{"compound": "InP (indium phosphide)", "system": "V_P-V_In associate, charge -1, spin 1/2, about C3v symmetry, nucleus: P with 4 In at 2.53 to 2.58 Å, 2.53 Å from the atom with the most spin, mean of 3 alike", "method": "DFT-HSE06", "remark": "this charge is never the stable one; the isotropic part lacks core polarization", "principal ³¹P hyperfine value (smallest in size) [MHz]": 21.8, "principal ³¹P hyperfine value (middle in size) [MHz]": 23.1, "principal ³¹P hyperfine value (largest in size) [MHz]": 52.6}
{"compound": "low-density amorphous InGaZnO4 (5.24 g/cm³)", "system": "Zn atom (bonded to 3 O; to 4 O without the defect; 2.12 Å from the defect) at an O vacancy (charge 0; the missing O was bonded to 1 In and 2 Zn; nearest metals Zn at 1.6 Å, In at 1.8 Å, Zn at 2.1 Å, Zn at 3.8 Å and In at 4.0 Å)", "method": "LAK on r2SCAN geometries", "remark": "such values missed their lab check; a learned potential made the glass", "quadrupole coupling C_Q of ⁶⁷Zn [MHz]": 34.2}
{"compound": "4H-SiC", "space_group": "P63mc", "system": "Mg on Si's site next to interstitial H, 4H polytype, charge 0, spin 1/2, on the quasi-cubic site of Si, about C1 symmetry", "method": "DD-PBE0 on HSE06 geometries", "net spin on all the C atoms [electrons]": 0.91, "net spin on all the H atoms [electrons]": 0.00, "net spin on all the Mg atoms [electrons]": 0.05, "net spin on all the Si atoms [electrons]": 0.04}
{"compound": "AlN (aluminum nitride)", "system": "Mn_Al center, ground-state configuration in each charge state", "method": "DFT-HSE06", "remark": "not checked against measurements", "relaxation volume (charge +1, Fermi level at the valence band top) [Å³]": 0.7, "relaxation volume (charge +1, Fermi level at the conduction band bottom) [Å³]": 7.7, "slope of the formation energy with tensile biaxial strain in the (001) plane (charge +1, Fermi level at the valence band top) [meV/%]": 38, "slope of the formation energy with tensile strain under uniaxial stress along [100] (charge +1, Fermi level at the valence band top, minimum over orientations) [meV/%]": -25, "slope of the formation energy with tensile strain under uniaxial stress along [100] (charge +1, Fermi level at the valence band top, maximum over orientations) [meV/%]": 38}
{"compound": "Si2CN4 (silicon carbodiimide nitride)", "space_group": "#41", "system": "Cl_i center", "method": "DFT-r2SCAN", "distance from the Cl atom to its nearest neighbour, N (charge +1) [Å]": 1.78, "distance from the Cl atom to its nearest neighbour, N (charge 0) [Å]": 2.47, "distance from the Cl atom to its nearest neighbour, C (charge -1) [Å]": 1.94}
{"compound": "BN (boron nitride)", "space_group": "#216", "system": "V_N center, charge 0, spin 1/2, about D2d symmetry, nucleus: B with 3 N at 1.53 to 1.60 Å, with the most spin, mean of 4 alike", "method": "DFT-HSE06", "net spin on the atom (in its Voronoi cell) [electrons]": 0.189, "net s spin on the atom (in its PAW sphere) [electrons]": 0.025, "net p spin on the atom (in its PAW sphere) [electrons]": 0.091}
{"compound": "Al2O3 (alumina)", "system": "aluminum recoil atom, corundum-type, 190-atom simulation cell at 0 K, primary knock-on atom bonded to 6 O, launched ~3° off [11-20] and 29° off the vector to a bonded neighbour, aimed to miss the Al atom 4.8 Å ahead by 0.2 Å", "method": "r2SCAN molecular dynamics", "remark": "this method missed its lab check in oxides", "threshold displacement energy (for any lasting damage) [eV]": 41.0, "threshold displacement energy (for a Frenkel pair, not necessarily of the struck atom) [eV]": 41.0}
{"compound": "gas-phase dissociative ionization e⁻ + Ti(NH2)3(NMe2) → Ti(NH2)2(NMe2)⁺ + NH2 + 2 e⁻", "method": "PBE0-D3(BJ)//ωB97X-D3(BJ)", "remark": "not checked against measurements", "thermochemical threshold energy at 0 K [eV]": 9.60}
{"compound": "indium-vacancy–hydrogen complex near the interface of an amorphous HfO2 film on amorphous In2O3", "system": "z = 3.0 Å into amorphous In2O3, with z = 0 at interface 1", "method": "DFT-HSE06", "remark": "one site in one model; includes a wider rearrangement of the stack; not checked against measurements", "binding energy (positive if bound) relative to a free H atom (Fermi level at the CBM of amorphous In2O3) [eV]": 6.27}
{"compound": "beta-silicon nitride", "system": "Ir_i center, total magnetic moment 2 μB for q = +1 and 1 μB for q = 0", "method": "HISS", "remark": "such values missed their lab check", "relaxation energy (charge +1, from the geometry of charge 0) [eV]": 1.66, "Huang Rhys factor (charge +1, from the geometry of charge 0)": 99, "effective phonon energy (charge +1, along the +1/0 configuration coordinate) [meV]": 15, "relaxation energy (charge 0, from the geometry of charge +1) [eV]": 1.13, "Huang Rhys factor (charge 0, from the geometry of charge +1)": 63, "effective phonon energy (charge 0, along the +1/0 configuration coordinate) [meV]": 15}
{"compound": "CH4/Co(0001) adsorption system", "method": "detailed balance with unit sticking on rev-vdW-DF2", "remark": "this method missed its lab check on binding energies", "log10 of the desorption rate constant in s⁻¹ (200 °C)": 11.5, "log10 of the desorption rate constant in s⁻¹ (300 °C)": 11.5, "log10 of the desorption rate constant in s⁻¹ (400 °C)": 11.5}
{"compound": "Mo at the (10-13)[1-210] symmetric tilt grain boundary in hcp Ru", "system": "substituting for Ru 2.3 Å from the boundary plane, one solute atom per 0.67 nm²", "method": "DFT-r2SCAN", "remark": "this method missed its lab check", "segregation energy from a substitutional site in bulk Ru (negative if bound) [eV]": -0.08}
{"compound": "clean W(110)", "system": "reaction RuCp2 → Ru(C5H5)* + C5H5* (RuCp2 = bis(cyclopentadienyl)ruthenium), supercell area of 1.13 nm²", "method": "optB88-vdW//r2SCAN+rVV10", "remark": "not checked against measurements", "reaction energy (from the separated reactants to the adsorbed products) [eV]": -4.26}
{"compound": "gaseous Co(C5Me5)2", "system": "from the crystal with space group Cmce, 2 formula units per primitive cell", "method": "rev-vdW-DF2", "dipole moment [D]": 0.03, "mean Co-C bond length [Å]": 2.097}
{"compound": "the reaction Mo(C6H6)* + O* → Mo(cyclo[CCHCHCHCHCH])* + OH* on Mo(111)", "method": "optB88-vdW//rev-vdW-DF2", "remark": "the same calculation in rev-vdW-DF2 missed its lab check", "activation barrier from the separately adsorbed reactants [eV]": 1.42}
{"compound": "the first transition state in the aqueous cleavage of the B-O bond of B(OH)2-OSi(OH)3 (a cluster model of borosilicate glass) by F⁻", "system": "3 further explicit waters, etchant at 1 mol/L, associative path; at this point: B-F forms", "method": "ωB97M-V/SMD//B3LYP-D4", "B-O Wiberg bond order (bond to the leaving group)": 0.91, "intrinsic atomic orbital charge on the central B [e]": 0.93, "intrinsic atomic orbital charge on the leaving O [e]": -0.89, "B-F Wiberg bond order (forming bond)": 0.23}
{"compound": "Al (aluminum)", "system": "H_i center, in the lowest-lying minimum on its diffusion path", "method": "DFT-r2SCAN", "remark": "a rival form or path lies close; the same calculation in PBEsol missed its lab check", "isotropic principal value of the elastic dipole (positive if it expands the crystal) [eV]": 2.5}
{"compound": "gaseous HfCl2", "system": "name: hafnium dichloride", "method": "ωB97X-D3(BJ)", "zero-point energy [eV]": 0.049}
{"compound": "gaseous ZrCl(OH)3", "system": "name: chlorotrihydroxozirconium", "method": "CCSD(T)//ωB97X-D3(BJ)", "remark": "not checked against measurements; the ion is at best metastable", "anion vertical detachment energy [eV]": 1.50}
{"compound": "H2Se/α-cristobalite SiO2(101), single-silanol density 4.9 nm⁻²", "system": "intact molecule, surface coverage 0.61 nm^-2", "method": "r2SCAN+rVV10", "remark": "this method missed its lab check", "adsorption energy (negative if bound) [eV]": -0.40}
{"compound": "GaP (gallium phosphide)", "system": "O_i center, neutral charge state", "method": "HSE06 (partly with r2SCAN force constants) + T-matrix and Boltzmann transport", "remark": "the same calculation in r2SCAN missed its lab check; rough, as an atom is too loosely held to be harmonic", "lattice thermal conductivity at 300 K (1e17 defects/cm³) [W/(m K)]": 114, "lattice thermal conductivity at 300 K (1e18 defects/cm³) [W/(m K)]": 111, "lattice thermal conductivity at 300 K (1e19 defects/cm³) [W/(m K)]": 94.3, "lattice thermal conductivity at 300 K (1e20 defects/cm³) [W/(m K)]": 51.3, "lattice thermal conductivity at 300 K (1e21 defects/cm³) [W/(m K)]": 21.7}
{"compound": "tetragonal tin monophosphide", "system": "(100) single crystal, in-plane transport perpendicular to [010], fully diffuse surface scattering (p = 0)", "method": "r2SCAN + a Boltzmann size-effect model", "remark": "not checked against measurements; its bulk resistivity comes from a calculation that missed its lab check", "thin-film resistivity at 295 K (5 nm thick) [μΩ cm]": 182, "thin-film resistivity at 295 K (10 nm thick) [μΩ cm]": 116, "thin-film resistivity at 295 K (20 nm thick) [μΩ cm]": 81.4}
{"compound": "clean (100) surface of silicon with p(2×2) ordering of buckled dimers", "system": "C atom (bonded to 3 H and C) of intact adsorbed HNEtMe, adsorbed at a surface density of 0.85 × 10¹⁴ per cm²", "method": "PBEsol ΔSCF on r2SCAN+rVV10 geometries", "core-level C 1s binding energy (from the vacuum level of the adsorbate-free surface, calibrated to one measured line) [eV]": 290.54}
{"compound": "amorphous 2:1:1 indium-gallium-zinc oxide", "system": "Zn atom (bonded to 4 O; 3.84 Å from the defect) at an O vacancy (charge +2; the missing O was bonded to 1 In, 1 Ga and 2 Zn; nearest metals Zn at 1.9 Å, Ga at 2.0 Å, In at 2.0 Å, Zn at 2.7 Å and Zn at 3.7 Å)", "method": "HSE06 on r2SCAN geometries", "remark": "such values missed their lab check; a learned potential made the glass; includes a lasting rearrangement of the glass", "quadrupole coupling C_Q of ⁶⁷Zn [MHz]": -12.8}